First-principles data

tetragonal HfAuIn2 (P4/mmm) was studied in DFT-r2SCAN, where its minimum Au–In interatomic distance equals 3.05 Å and its minimum Hf–In interatomic distance equals 3.05 Å.

Within r2SCAN+rVV10 shifted to the HSE06 gap, triclinic C16H28Co2N2O22P4 (P-1) is found to have a principal refractive index at 589 nm (42° from b) of 1.53, a refractive index at 589 nm at 40° to the c axis of 1.71 and a refractive index at 589 nm for light polarized at 37° to a of 1.73.